First-principles data

B3LYP-D4/C-PCM with 12 explicit outer waters predicts that the dication [Hg(NH₃)₃(H₂O)₂]²⁺ in water (triangular bipyramid, multiplicity 1) has a mean coordination bond length ⟨Hg–NH3⟩ of 2.247 Å, an average Hg–O_w bond distance of 2.723 Å, a number of hydrogen bonds donated to outer-sphere water molecules of 8 and a hydrogen-bond number N_HB (donor: outer waters, acceptor: solute) of 2.